Relaxed structures from a DFT study of these cases:
- a Ga vacancy with added 3 H near the interface of Al2SiO5 on GaN(0001)
- a Ga vacancy near the interface of Al2SiO5 on GaN(0001)

They can include metastable forms and reference structures, such as a clean host or a free molecule. Learned potentials proposed many of the starting structures, and made any amorphous part.

A periodic cell (Al30Ga74H7N75O76Si15, charge +5, net moment 1 μB), relaxed in r2SCAN:
277
Lattice="11.4785 0 0 -0.4415 11.47 0 0.5053 -0.5656 23.5528" pbc="T T T"
N 8.134 5.526 0.042
N 3.621 0.93 0.06
N 0.501 1.672 0.104
N 2.718 3.955 0.093
N 10.328 7.835 0.07
N 1.034 10.129 0.07
N 9.425 10.874 0.095
Ga 8.501 0.711 0.529
Ga 5.425 1.47 0.504
N 4.989 6.289 0.459
Ga 6.824 6.851 0.543
Ga 3.597 7.591 0.486
Ga 7.602 3.733 0.588
Ga 4.519 4.424 0.559
Ga 1.453 5.298 0.646
Ga 9.92 6.005 0.636
Ga 5.915 9.837 0.576
Ga 2.84 10.581 0.635
Ga 2.275 2.187 0.719
Ga 10.739 3.008 0.709
Ga 0.612 8.334 0.69
Ga 8.986 9.082 0.72
Ga -0.292 11.379 0.742
Ga 4.984 6.312 2.418
N 8.506 0.691 2.513
N 5.431 1.436 2.498
N 5.889 9.878 2.546
N 2.316 2.189 2.648
N 10.722 2.989 2.649
N 7.623 3.749 2.557
N 4.524 4.443 2.598
N 1.455 5.3 2.611
N 9.856 6.036 2.604
N 6.827 6.833 2.587
N 3.594 7.622 2.569
N 0.586 8.328 2.632
N 8.985 9.103 2.65
N 2.785 10.627 2.597
N -0.314 11.374 2.667
Ga 6.751 0.187 3.181
Ga 3.676 0.932 3.215
Ga 8.939 2.469 3.201
Ga 5.865 3.21 3.185
Ga 2.761 3.991 3.216
Ga 8.078 5.527 3.207
Ga 7.2 8.605 3.21
Ga 4.119 9.36 3.189
Ga 9.382 10.898 3.241
Ga 0.554 1.693 3.273
Ga 11.174 4.775 3.252
Ga 1.908 7.062 3.264
Ga 10.3 7.818 3.255
Ga 1.031 10.111 3.262
H 4.912 6.068 4.362
N 6.755 0.176 5.158
N 3.653 0.92 5.195
N 0.539 1.682 5.228
N 8.939 2.472 5.177
N 5.861 3.187 5.158
N 2.725 3.963 5.186
N 11.163 4.775 5.217
N 8.052 5.532 5.21
N 1.919 7.057 5.249
N 10.299 7.825 5.228
N 7.184 8.599 5.189
N 4.119 9.355 5.18
N 1.011 10.105 5.228
N 9.379 10.886 5.205
N 4.956 6.202 5.364
Ga 6.735 6.827 5.724
Ga 11.588 -0.102 5.843
Ga 8.506 0.693 5.819
Ga 5.419 1.413 5.804
Ga 2.304 2.175 5.823
Ga 10.707 2.98 5.807
Ga 7.606 3.73 5.79
Ga 4.488 4.358 5.793
Ga 1.453 5.268 5.833
Ga 9.831 6.042 5.814
Ga 3.686 7.589 5.755
Ga 8.96 9.101 5.814
Ga 5.873 9.883 5.806
Ga 2.774 10.61 5.83
Ga 0.589 8.33 5.865
N 4.434 4.283 7.725
N 6.446 6.942 7.739
N 11.575 -0.121 7.82
N 8.51 0.702 7.797
N 5.391 1.408 7.779
N 2.283 2.154 7.808
N 10.711 2.997 7.774
N 7.574 3.753 7.772
N 1.46 5.292 7.807
N 9.762 6.055 7.782
N 3.99 7.543 7.754
N 8.962 9.081 7.794
N 5.873 9.91 7.785
N 2.761 10.573 7.822
N 0.661 8.301 7.851
H 4.671 5.236 7.989
N 5.133 6.888 8.23
Ga 6.75 0.211 8.422
Ga 3.629 0.902 8.427
Ga 0.506 1.673 8.418
Ga 8.958 2.491 8.392
Ga 5.83 3.169 8.394
Ga 2.684 3.932 8.431
Ga 11.139 4.778 8.396
Ga 7.992 5.529 8.368
Ga 10.311 7.816 8.415
Ga 7.199 8.701 8.44
Ga 1.985 7.017 8.495
Ga 4.148 9.428 8.483
Ga 0.987 10.118 8.502
Ga 9.371 10.881 8.458
H 5.053 6.618 9.239
N 5.79 3.258 10.338
N 8.017 5.561 10.298
N 6.711 0.212 10.393
N 3.61 0.897 10.412
N 0.487 1.697 10.386
N 8.956 2.51 10.364
N 2.739 4.004 10.384
N 11.177 4.788 10.357
N 2.018 7.067 10.444
N 10.312 7.81 10.362
N 7.139 8.585 10.368
N 4.113 9.3 10.411
N 9.306 10.869 10.443
N 0.936 10.153 10.51
Ga 7.579 3.756 10.831
O 4.968 6.28 10.809
Ga 2.262 2.197 10.919
Ga 9.824 6.043 10.901
Ga 8.466 0.739 11.004
Ga 5.357 1.452 10.962
Ga 10.71 3.024 11.014
Ga 1.455 5.295 11.019
Ga 6.804 6.837 11.03
Ga 0.591 8.313 11.004
Ga 5.852 9.9 11.029
Ga 11.472 -0.044 11.112
Ga 4.472 4.434 11.104
Ga 8.942 9.049 11.065
Ga 2.756 10.577 11.092
Ga 3.653 7.662 11.332
H 8.944 8.71 12.553
O 7.43 3.78 12.691
O 9.691 5.614 12.742
O 5.349 1.725 12.84
O 2.174 2.097 12.772
O 0.865 7.99 12.811
O 5.78 9.854 12.843
O 3.027 10.044 12.803
O 10.989 0.487 12.938
O 8.243 1.105 12.86
O 11.079 3.218 12.913
O 4.105 4.189 12.897
O 1.272 5.461 12.913
O 6.928 6.553 12.862
O 3.844 7.242 13.22
Al 6.977 2.218 13.421
Al 8.046 5.259 13.423
Al 11.168 4.898 13.491
Al 0.572 1.833 13.571
Al 3.746 1.986 13.671
Al 2.174 6.686 13.933
Al 9.461 0.378 13.982
Al 5.63 7.083 14
O 8.136 10.276 14.073
Si 0.296 8.65 14.199
O 0.891 10.145 14.239
Si 6.491 9.986 14.251
Si 2.543 10.487 14.275
O 3.271 0.572 14.508
Si 4.185 4.624 14.455
O 10.226 8.401 14.51
O 6.716 8.379 14.748
O 5.446 5.546 14.806
Al 8.64 8.844 15.013
O 7.112 2.444 15.076
O 3.986 3.101 15.088
O 8.411 5.003 15.063
O 2.898 5.442 15.103
O 11.088 5.268 15.237
O 1.082 7.529 15.154
O 0.714 1.794 15.251
O 5.917 10.946 15.369
O 9.611 0.843 15.598
O 3.141 9.772 15.593
Si 9.655 4.878 16.021
Al 1.041 0.762 16.556
Si 6.64 2.522 16.565
Al 11.532 6.803 16.575
O 8.685 9.337 16.602
O 9.998 3.408 16.661
O 5.261 1.655 16.833
Al 3.52 2.435 16.812
O 0.689 10.521 16.775
O 1.85 3.499 16.922
Al 6.139 -0.027 17.02
Al 2.778 5.08 16.98
O 9.724 6.202 17.004
Al 2.766 10.552 17.14
O 2.714 0.893 17.181
Al 9.442 1.465 17.184
O 6.727 3.939 17.254
Al 11.69 3.249 17.437
O 1.483 6.208 17.439
O 7.553 1.409 17.494
O 3.911 6.614 17.486
O 6.796 6.882 17.634
O 11.195 8.175 17.591
O 4.043 3.931 17.702
O 11.341 1.443 17.841
Si 0.463 9.493 18.015
O 4.326 10.79 18.004
Si 8.278 9.745 18.075
O 6.677 10.194 18.067
O 2.105 9.124 18.179
Al 8.476 6.752 18.297
Si 5.338 6.919 18.278
O 9.425 -0.214 18.384
Al 2.488 7.387 18.408
Al 5.574 4.076 18.548
O 11.293 4.189 18.842
O 9.2 2.546 19.025
O 8.525 8.418 18.974
O 4.849 8.219 19.116
Al 5.298 9.892 19.163
O 11.379 10.337 19.238
Al 10.855 0.268 19.293
O 8.789 5.27 19.271
O 5.403 5.642 19.36
Al 7.595 1.876 19.481
Si 9.821 4.064 19.484
O 6.194 2.905 19.668
O 2.237 6.948 20.014
O 7.253 0.352 20.245
O 10.721 0.985 20.947
O 5.429 10.006 20.966
O 10.274 3.753 21.093
Al 5.649 6.008 21.089
O 7.863 2.467 21.281
O 1.472 2.573 21.323
O 2.424 4.714 21.31
O 9.461 7.23 21.307
O 6.397 7.555 21.269
O 8.108 9.851 21.329
O 1.788 -0.355 21.363
O 2.979 9.072 21.373
O 4.653 2.495 21.454
Si 6.238 3.004 21.546
O 0.426 6.038 21.466
Si 2.435 6.345 21.488
O 0.293 8.641 21.451
Si 6.826 10.794 21.483
Al 0.549 4.22 21.594
O 4.115 6.697 21.612
Al 8.016 8.136 21.627
Al 4.633 8.497 21.634
Al 9.548 2.202 21.684
O 6.373 4.604 21.653
Al 0.88 1.009 21.8
Al 3.115 3.174 21.793
Si 1.561 9.603 21.841
Si 10.947 7.303 21.862
H 4.068 0.374 22.591
H 8.644 4.968 22.572
H 9.931 10.241 22.627
N 7.223 -0.36 23.261
N 6.374 2.665 23.418
N 2.329 6.524 23.38
N 9.508 1.939 23.518
N 11.72 4.165 23.519
N 7.798 8.054 23.547
N 4.677 8.782 23.525

A periodic cell (Al30Ga74H7N75O76Si15, charge +5, net moment 1 μB), relaxed in r2SCAN:
277
Lattice="11.4785 0 0 -0.4415 11.47 0 0.5053 -0.5656 23.5528" pbc="T T T"
N 8.127 5.54 0.034
N 3.62 0.951 0.055
N 0.505 1.688 0.104
N 2.718 3.974 0.096
N 10.323 7.853 0.075
N 1.028 10.146 0.068
N 9.419 10.892 0.092
N 4.979 6.312 0.45
Ga 8.493 0.726 0.536
Ga 5.422 1.485 0.514
Ga 6.819 6.868 0.54
Ga 3.585 7.609 0.487
Ga 7.601 3.747 0.588
Ga 4.522 4.441 0.557
Ga 9.911 6.019 0.63
Ga 5.909 9.852 0.575
Ga 2.834 10.605 0.628
Ga 2.276 2.205 0.723
Ga 10.737 3.019 0.709
Ga 1.453 5.316 0.653
Ga 0.606 8.352 0.696
Ga 8.973 9.101 0.716
Ga -0.3 11.399 0.741
Ga 4.975 6.339 2.413
N 8.498 0.714 2.515
N 5.428 1.463 2.504
N 5.886 9.904 2.541
N 2.315 2.213 2.648
N 10.716 3.005 2.645
N 7.618 3.769 2.554
N 4.528 4.467 2.584
N 1.454 5.322 2.624
N 9.845 6.057 2.591
N 6.82 6.856 2.572
N 3.585 7.649 2.583
N 0.579 8.353 2.646
N 8.971 9.13 2.644
N 2.781 10.66 2.586
N -0.322 11.404 2.664
Ga 6.745 0.213 3.191
Ga 3.675 0.961 3.226
Ga 8.931 2.493 3.205
Ga 5.861 3.239 3.202
Ga 2.777 4.009 3.216
Ga 11.157 4.792 3.233
Ga 8.065 5.548 3.206
Ga 10.277 7.839 3.238
Ga 7.187 8.623 3.215
Ga 4.117 9.4 3.177
Ga 1.029 10.152 3.248
Ga 9.374 10.923 3.241
Ga 0.554 1.722 3.28
Ga 1.9 7.084 3.266
H 5.027 6.026 4.329
N 6.747 0.213 5.165
N 3.655 0.951 5.204
N 0.546 1.725 5.234
N 8.933 2.501 5.178
N 5.853 3.232 5.167
N 2.75 3.982 5.175
N 11.137 4.792 5.191
N 8.048 5.555 5.194
N 10.267 7.851 5.207
N 7.166 8.62 5.186
N 4.121 9.405 5.16
N 1.012 10.162 5.21
N 9.374 10.919 5.2
N 4.984 6.23 5.317
N 1.912 7.082 5.319
Ga 3.744 7.623 5.67
Ga 11.579 -0.054 5.842
Ga 8.499 0.726 5.825
Ga 5.418 1.463 5.827
Ga 2.318 2.209 5.846
Ga 10.694 3.004 5.816
Ga 7.6 3.761 5.804
Ga 1.429 5.219 5.766
Ga 9.814 6.06 5.805
Ga 6.746 6.844 5.771
Ga 0.533 8.407 5.787
Ga 8.93 9.139 5.808
Ga 5.874 9.92 5.819
Ga 2.78 10.646 5.839
Ga 4.498 4.425 5.864
N 4.446 4.395 7.745
N 3.968 7.565 7.704
N 11.571 -0.077 7.814
N 8.51 0.74 7.796
N 5.394 1.468 7.802
N 2.296 2.206 7.832
N 10.709 3.038 7.783
N 7.577 3.786 7.781
N 1.431 5.275 7.762
N 9.742 6.072 7.764
N 6.438 6.935 7.756
Ga 2.002 7.05 7.832
N 0.627 8.36 7.79
N 8.923 9.115 7.775
N 5.873 9.948 7.79
N 2.778 10.596 7.829
N 5.055 6.674 8.136
Ga 6.748 0.251 8.424
Ga 3.639 0.938 8.435
Ga 0.513 1.724 8.424
Ga 8.95 2.529 8.396
Ga 5.801 3.277 8.4
Ga 2.747 4.013 8.446
Ga 11.124 4.823 8.41
Ga 7.947 5.576 8.375
Ga 10.268 7.84 8.357
Ga 7.154 8.682 8.448
Ga 9.359 10.906 8.447
Ga 4.164 9.401 8.481
Ga 0.993 10.169 8.472
H 4.975 6.535 9.152
H 2.576 7.206 9.876
N 8.005 5.611 10.317
N 10.277 7.851 10.264
N 6.728 0.265 10.397
N 3.611 0.933 10.447
N 0.496 1.756 10.393
N 8.968 2.557 10.371
N 5.782 3.325 10.355
N 2.752 4.08 10.405
N 11.203 4.864 10.376
N 7.145 8.618 10.396
N 4.143 9.351 10.415
N 9.315 10.908 10.43
N 0.935 10.211 10.475
Ga 7.578 3.798 10.829
N 2.07 7.18 10.762
Ga 5.374 1.514 10.946
Ga 2.272 2.266 10.923
Ga 9.819 6.11 10.903
O 4.925 6.398 10.938
Ga 0.514 8.396 10.949
Ga 8.487 0.781 11
Ga 10.718 3.089 11.015
Ga 8.952 9.08 11.047
Ga 5.882 9.954 11.025
Ga 2.76 10.587 11.039
Ga 11.473 0.008 11.095
Ga 4.487 4.541 11.134
Ga 1.481 5.348 11.078
Ga 6.76 6.87 11.068
Ga 3.664 7.934 11.702
H 9.042 8.768 12.546
O 7.467 3.757 12.696
O 9.703 5.635 12.74
O 0.244 7.917 12.663
O 2.881 9.569 12.679
O 5.383 1.721 12.832
O 2.18 2.188 12.779
O 11.011 0.505 12.937
O 8.27 1.075 12.873
O 11.094 3.271 12.916
O 4.15 4.205 12.93
O 6.947 6.524 12.915
O 5.742 9.855 12.861
O 1.332 5.495 12.983
Al 7.007 2.201 13.421
Al 8.084 5.234 13.42
Al 0.579 1.874 13.549
Al 11.186 4.955 13.495
O 3.921 7.182 13.472
Al 3.751 1.865 13.616
Al 9.485 0.337 13.985
O 3.279 0.296 14.076
Al 2.325 6.493 14.119
Al 5.691 6.962 14.124
Si 0.156 8.497 14.134
O 8.141 10.226 14.1
O 0.83 9.967 14.167
Si 2.476 10.225 14.153
Si 6.485 9.952 14.263
Si 4.276 4.476 14.508
O 10.184 8.219 14.777
O 6.711 8.347 14.791
O 5.523 5.399 14.9
O 1.107 7.443 15.034
O 7.118 2.393 15.086
O 4.012 2.928 15.07
O 8.437 4.929 15.058
Al 8.598 8.801 15.099
O 0.782 1.783 15.219
O 2.982 5.258 15.21
O 11.089 5.256 15.26
O 5.916 10.904 15.393
O 3.117 9.663 15.515
O 9.677 0.796 15.606
Si 9.659 4.832 16.04
Al 1.038 0.732 16.517
Al 11.494 6.779 16.513
Si 6.685 2.488 16.584
O 10.032 3.367 16.679
O 8.631 9.377 16.657
O 0.676 10.487 16.724
Al 3.561 2.382 16.827
O 5.307 1.622 16.89
Al 6.154 -0.061 17.041
O 2.762 0.814 17.015
O 1.88 3.422 17.02
O 9.697 6.155 17.024
Al 2.768 10.475 17.048
Al 2.79 5.012 17.05
Al 9.475 1.426 17.188
O 6.783 3.907 17.27
O 1.47 6.173 17.381
O 7.606 1.385 17.502
Al 11.703 3.219 17.495
O 3.895 6.576 17.512
O 6.779 6.859 17.645
O 11.203 8.135 17.569
O 4.098 3.888 17.69
O 11.371 1.406 17.847
Si 0.458 9.466 17.971
O 4.305 10.724 17.952
O 2.101 9.088 18.12
Si 8.263 9.743 18.144
O 6.664 10.204 18.14
Al 8.465 6.725 18.314
Si 5.322 6.896 18.3
O 9.431 -0.226 18.441
Al 2.442 7.352 18.38
Al 5.619 4.064 18.551
O 11.3 4.192 18.871
O 8.51 8.39 19.005
O 9.227 2.542 19.051
O 4.84 8.196 19.133
Al 5.25 9.872 19.17
O 11.401 10.308 19.206
Al 10.883 0.241 19.314
O 8.781 5.258 19.304
O 5.398 5.619 19.375
Al 7.622 1.877 19.498
Si 9.825 4.063 19.512
O 6.213 2.896 19.678
O 2.216 6.937 19.994
O 7.243 0.378 20.279
O 10.736 0.979 20.955
O 5.407 10.015 20.966
O 10.285 3.757 21.116
Al 5.634 6.007 21.107
O 7.88 2.49 21.293
O 1.48 2.582 21.322
O 2.416 4.726 21.314
O 9.455 7.231 21.317
O 6.382 7.557 21.275
O 8.089 9.854 21.318
O 1.786 -0.347 21.351
O 2.962 9.061 21.366
O 4.653 2.512 21.451
O 0.428 6.055 21.477
Si 2.415 6.36 21.481
O 0.278 8.656 21.452
Si 6.81 10.8 21.49
Si 6.245 3.008 21.55
Al 0.553 4.229 21.605
O 4.096 6.704 21.604
Al 8.005 8.139 21.619
Al 4.622 8.499 21.636
Al 9.558 2.201 21.692
O 6.375 4.609 21.66
Al 0.892 1.021 21.806
Al 3.118 3.191 21.797
Si 1.551 9.612 21.839
Si 10.94 7.316 21.87
H 4.074 0.405 22.587
H 8.633 4.976 22.565
H 9.923 10.262 22.624
N 7.215 -0.351 23.265
N 6.373 2.675 23.418
N 2.32 6.542 23.384
N 9.508 1.948 23.523
N 11.722 4.179 23.527
N 7.79 8.07 23.54
N 4.668 8.797 23.525

A periodic cell (Al30Ga74H7N75O76Si15, charge +5, net moment 1 μB), relaxed in r2SCAN:
277
Lattice="11.4785 0 0 -0.4415 11.47 0 0.5053 -0.5656 23.5528" pbc="T T T"
N 8.13 5.547 0.034
N 3.615 0.96 0.053
N 0.506 1.695 0.103
N 2.716 3.984 0.097
N 10.321 7.86 0.073
N 1.023 10.155 0.062
N 9.418 10.902 0.091
N 4.98 6.323 0.437
Ga 8.49 0.734 0.535
Ga 5.419 1.493 0.512
Ga 6.822 6.875 0.54
Ga 3.581 7.619 0.496
Ga 7.602 3.755 0.59
Ga 4.519 4.453 0.564
Ga 9.911 6.027 0.636
Ga 5.904 9.863 0.571
Ga 2.829 10.615 0.63
Ga 2.275 2.217 0.729
Ga 10.739 3.028 0.714
Ga 1.453 5.326 0.66
Ga 0.605 8.36 0.697
Ga 8.976 9.111 0.715
Ga -0.301 11.409 0.747
Ga 4.982 6.357 2.412
N 8.495 0.728 2.513
N 5.423 1.476 2.497
N 5.882 9.921 2.531
N 10.716 3.022 2.647
N 7.616 3.781 2.553
N 4.522 4.486 2.581
N 1.452 5.337 2.626
N 9.846 6.07 2.595
N 6.825 6.872 2.565
N 3.583 7.662 2.57
N 0.579 8.365 2.645
N 8.977 9.144 2.64
N 2.777 10.672 2.586
N 0.119 -0.05 2.668
N 2.312 2.229 2.652
Ga 6.74 0.229 3.189
Ga 3.671 0.975 3.228
Ga 8.932 2.507 3.207
Ga 5.853 3.253 3.2
Ga 2.773 4.027 3.23
Ga 11.158 4.808 3.244
Ga 8.065 5.56 3.206
Ga 10.279 7.851 3.245
Ga 7.189 8.645 3.201
Ga 4.115 9.411 3.176
Ga 9.373 10.938 3.241
Ga 0.552 1.741 3.288
Ga 1.903 7.097 3.275
Ga 1.027 10.162 3.254
H 4.915 5.973 4.306
N 6.744 0.232 5.16
N 3.647 0.968 5.202
N 0.536 1.749 5.243
N 8.937 2.519 5.179
N 5.838 3.244 5.154
N 2.735 4.003 5.183
N 11.132 4.817 5.203
N 8.037 5.57 5.193
N 10.267 7.863 5.217
N 7.166 8.646 5.164
N 4.12 9.416 5.152
N 1.007 10.174 5.218
N 9.371 10.936 5.2
N 4.957 6.231 5.281
N 1.911 7.098 5.313
Ga 6.707 6.867 5.713
Ga 3.748 7.632 5.693
Ga 11.575 -0.034 5.838
Ga 8.495 0.745 5.82
Ga 5.411 1.48 5.826
Ga 10.692 3.036 5.835
Ga 7.581 3.765 5.785
Ga 1.423 5.245 5.793
Ga 9.801 6.074 5.816
Ga 0.541 8.411 5.8
Ga 8.928 9.152 5.802
Ga 5.871 9.937 5.81
Ga 2.782 10.659 5.832
Ga 2.312 2.23 5.854
Ga 4.487 4.433 5.907
N 6.423 6.978 7.689
N 3.991 7.582 7.704
N 11.565 -0.046 7.813
N 8.51 0.767 7.795
N 5.393 1.466 7.799
N 2.277 2.215 7.839
N 10.704 3.092 7.816
N 7.548 3.78 7.755
N 4.443 4.43 7.756
N 1.413 5.304 7.796
N 9.693 6.085 7.789
N 0.636 8.367 7.812
N 8.934 9.137 7.774
N 5.878 9.964 7.782
N 2.783 10.614 7.822
Ga 2.048 7.065 7.879
Ga 7.828 5.604 8.251
N 5.127 6.85 8.342
Ga 10.26 7.843 8.347
Ga 6.746 0.264 8.41
Ga 3.635 0.958 8.418
Ga 0.502 1.759 8.426
Ga 8.938 2.566 8.384
Ga 5.753 3.296 8.381
Ga 2.772 4.032 8.424
Ga 7.158 8.686 8.411
Ga 0.997 10.201 8.432
Ga 9.356 10.93 8.43
Ga 11.1 4.888 8.467
Ga 4.167 9.402 8.466
H 2.651 7.182 9.927
N 7.762 5.587 10.216
H 8.724 5.886 10.341
N 10.319 7.946 10.252
N 6.732 0.285 10.393
N 3.612 0.953 10.443
N 0.479 1.807 10.403
N 8.972 2.598 10.372
N 5.763 3.323 10.357
N 2.779 4.073 10.403
N 7.15 8.631 10.372
N 4.147 9.363 10.407
N 9.312 10.943 10.418
N 11.232 4.963 10.477
N 0.963 10.296 10.46
Ga 7.543 3.772 10.822
N 2.089 7.192 10.782
Ga 5.367 1.523 10.941
Ga 2.272 2.276 10.918
Ga 0.62 8.505 10.875
Ga 8.487 0.811 10.986
Ga 10.71 3.15 11.035
Ga 8.933 9.126 11.021
Ga 5.883 9.97 10.997
Ga 2.798 10.615 11.018
Ga 11.463 0.051 11.079
Ga 4.496 4.557 11.136
Ga 1.566 5.327 11.103
Ga 6.655 6.919 11.051
O 4.875 6.42 11.162
Ga 10.436 6.479 11.404
Ga 3.697 7.937 11.729
O 0.094 7.781 12.541
H 9.046 8.781 12.512
O 2.85 9.533 12.643
O 7.468 3.753 12.695
O 5.372 1.683 12.844
O 2.169 2.183 12.777
O 5.721 9.811 12.838
O 11.014 0.457 12.944
O 8.271 1.074 12.868
O 4.128 4.164 12.933
O 9.759 5.593 12.863
O 6.998 6.54 12.913
O 11.079 3.204 12.951
O 1.334 5.455 13.023
Al 6.999 2.188 13.418
Al 8.076 5.221 13.444
Al 0.586 1.811 13.552
Al 3.729 1.815 13.614
Al 11.24 4.821 13.612
O 3.905 7.196 13.55
O 3.165 0.248 14.032
Al 9.473 0.308 13.976
Al 5.688 6.929 14.106
Si 0.071 8.37 14.068
O 0.771 9.819 14.052
Si 2.411 10.163 14.114
O 8.109 10.204 14.085
Al 2.357 6.445 14.158
Si 6.453 9.93 14.245
Si 4.286 4.421 14.506
O 10.093 8.124 14.682
O 6.681 8.331 14.797
O 5.545 5.349 14.862
O 1.038 7.354 14.971
O 7.107 2.377 15.084
O 4.008 2.874 15.072
O 8.44 4.885 15.075
Al 8.549 8.772 15.087
O 0.777 1.777 15.228
O 3.003 5.206 15.236
O 11.11 5.158 15.351
O 5.883 10.891 15.369
O 3.063 9.624 15.476
O 9.677 0.758 15.597
Si 9.636 4.775 16.085
Al 1.038 0.715 16.517
Al 11.492 6.705 16.546
Si 6.688 2.47 16.587
O 8.659 9.368 16.634
O 9.998 3.3 16.702
O 0.657 10.464 16.658
Al 3.567 2.352 16.84
O 5.312 1.6 16.899
Al 6.162 -0.081 17.027
O 2.765 0.78 17.005
O 1.883 3.392 17.046
O 9.69 6.113 17.045
Al 2.777 10.448 17.017
Al 2.803 4.98 17.075
Al 9.474 1.39 17.179
O 6.787 3.89 17.271
O 1.494 6.162 17.382
O 7.612 1.364 17.493
Al 11.698 3.186 17.5
O 3.909 6.547 17.509
O 11.192 8.116 17.508
O 6.785 6.841 17.646
O 4.108 3.858 17.7
O 11.376 1.379 17.85
Si 0.451 9.446 17.913
O 4.312 10.69 17.923
O 2.092 9.07 18.074
Si 8.274 9.725 18.122
O 6.672 10.175 18.11
Al 8.462 6.704 18.33
Si 5.329 6.878 18.302
O 9.434 -0.243 18.432
Al 2.471 7.348 18.379
Al 5.63 4.052 18.56
O 11.281 4.19 18.848
O 8.525 8.378 18.985
O 9.226 2.522 19.074
O 4.828 8.186 19.11
Al 5.261 9.858 19.158
O 11.406 10.282 19.157
Al 10.888 0.212 19.317
O 8.769 5.237 19.318
O 5.403 5.608 19.382
Al 7.621 1.859 19.506
Si 9.819 4.046 19.518
O 6.221 2.884 19.681
O 2.211 6.937 19.988
O 7.219 0.348 20.243
O 10.738 0.964 20.952
O 5.401 10 20.954
O 10.29 3.747 21.117
Al 5.639 6.001 21.121
O 1.774 -0.349 21.333
O 7.873 2.446 21.302
O 1.478 2.586 21.323
O 2.411 4.731 21.312
O 9.449 7.233 21.313
O 6.383 7.554 21.267
O 8.083 9.851 21.304
O 4.653 2.529 21.449
O 0.268 8.66 21.446
O 2.952 9.057 21.359
O 0.421 6.057 21.472
Si 2.413 6.365 21.48
Si 6.801 10.794 21.479
Si 6.25 3.005 21.56
Al 0.553 4.234 21.618
O 6.407 4.606 21.648
O 4.095 6.704 21.593
Al 8.002 8.14 21.629
Al 4.612 8.498 21.64
Al 9.56 2.19 21.692
Al 0.894 1.023 21.808
Al 3.116 3.199 21.801
Si 1.543 9.614 21.835
Si 10.935 7.319 21.869
H 4.067 0.414 22.585
H 8.637 4.984 22.565
H 9.927 10.273 22.623
N 7.211 -0.344 23.25
N 6.371 2.685 23.42
N 2.319 6.551 23.379
N 9.511 1.955 23.524
N 11.722 4.188 23.531
N 7.789 8.08 23.54
N 4.662 8.805 23.521
